{"formula": "In2RuFeSc2", "sg": "Amm2", "case": "+1.2% uniaxial strain along [100]", "xc": "DFT (LDA)", "energy relative to the unstrained cell [meV/atom]": 1.298, "uniaxial stress, positive in tension [GPa]": 2.002}
{"formula": "ordered Mg0.2Cd0.2Hg0.6S", "sg": "R3m", "case": "-3% biaxial strain in the (10-10) plane", "xc": "DFT-r2SCAN", "energy relative to the unstrained cell [meV/atom]": 10.58, "mean in-plane stress, positive in tension [GPa]": -2.215}
{"formula": "Sr2OIBr", "sg": "Ima2", "case": "-0.75% biaxial strain in the (100) plane", "xc": "DFT-PBEsol", "energy relative to the unstrained cell [meV/atom]": 0.563, "mean in-plane stress, positive in tension [GPa]": -0.429}
{"formula": "zinc-blende GaAs", "sg": "F-43m", "case": "+2.25% shear strain between [110] and [001]", "xc": "DFT-r2SCAN", "energy relative to the unstrained cell [meV/atom]": 2.159, "shear stress [GPa]": 1.353}
{"formula": "3R-copper(I) aluminate", "case": "+3% biaxial strain in the (10-10) plane, other dimensions held", "xc": "DFT (LDA)", "energy relative to the unstrained cell [meV/atom]": 28.69, "mean in-plane stress, positive in tension [GPa]": 14.82}
{"formula": "ordered Sn0.75Ge0.25S0.5Se1.5", "sg": "P3m1", "case": "+2.4% uniaxial strain along [1-100], other dimensions held", "xc": "SevenNet-0+D3(BJ) (machine-learned potential)", "energy relative to the unstrained cell [meV/atom]": 3.621, "uniaxial stress, positive in tension [GPa]": 1.939}
{"formula": "rock-salt SrS", "sg": "Fm-3m", "case": "+1.6% uniaxial strain along [111], other dimensions held", "xc": "AM05", "energy relative to the unstrained cell [meV/atom]": 1.863, "uniaxial stress, positive in tension [GPa]": 1.362}
{"formula": "ordered FeAl1.5Ga0.5", "sg": "C2", "case": "-1% biaxial strain in the (001) plane", "xc": "DFT-r2SCAN", "energy relative to the unstrained cell [meV/atom]": 2.775, "mean in-plane stress, positive in tension [GPa]": -3.633}
{"formula": "CaF2-type cobalt disilicide", "case": "+4.5% shear strain between [110] and [001]", "xc": "PET-OMat-S (machine-learned potential)", "energy relative to the unstrained cell [meV/atom]": 7.082, "shear stress [GPa]": 3.684}
{"formula": "zinc-blende ZnS", "sg": "F-43m", "case": "+2% biaxial strain in the (110) plane", "xc": "DFT-PBEsol", "energy relative to the unstrained cell [meV/atom]": 5.908, "mean in-plane stress, positive in tension [GPa]": 2.858}
{"formula": "Tl3YAc2Te6", "sg": "C2/m", "case": "+2% biaxial strain in the (010) plane, other dimensions held", "xc": "DFT-PBEsol", "energy relative to the unstrained cell [meV/atom]": 6.439, "mean in-plane stress, positive in tension [GPa]": 1.339}
{"formula": "perovskite lanthanum yttriate", "case": "-1.2% biaxial strain in the (001) plane", "xc": "DFT-PBEsol", "energy relative to the unstrained cell [meV/atom]": 3.158, "mean in-plane stress, positive in tension [GPa]": -2.866}